First-principles data

LDA run on Pt2In3Sn (R3m), substitutional silver impurity at the indium site (site 1 of 3), Ag doping level: 16.7% finished: density of states within about 0.4 eV of the Fermi level = 0.380 states/eV per atom
r2SCAN run on romarchite (tin monoxide), neutral missing oxygen atom, 32-atom supercell at -0.75% (001) epitaxial strain finished: density of states within about 0.4 eV of the Fermi level = 0.041 states/eV per atom